Within r2SCAN meta-GGA, CoBeB (I4mm, no. 107) is found to have a density of 5.83 g/cm³, a cohesive energy of 4.97 eV/atom and a states at Fermi level of 0.435 per eV per atom.